Calculated properties

Within r²SCAN, Hf2S [P63/mmc] is found to have a lowest optical-branch frequency at the BZ center (negative for an imaginary mode) of 78.98 1/cm.

Within PBEsol, GaPtV2 [P4/mmm] is found to have a density of states N(E) averaged over approximately EF ± 0.2 eV of 1.011 states/eV per atom, a Fermi-surface average of vF of 3.201 10⁵ m/s, a Hill shear modulus of 56.51 GPa, a Young's modulus E in the Hill approximation of 155.7 GPa, a second-order elastic constant C11 of 240.2 GPa and a second-order elastic constant C12 of 215.3 GPa.

AlGa6AsSb6 [Imm2] was studied in HISS+SOC, where its calculated E_gap equals 1.14 eV.

AlSc2YN4 [Cmmm] (+3.6% (010) biaxial strain, out-of-plane dimension fixed) was studied in PET-OMat-S (machine-learned potential), where its total energy per atom referenced to zero strain equals 36.82 meV/atom and its average in-plane stress (tensile positive) equals 12.68 GPa.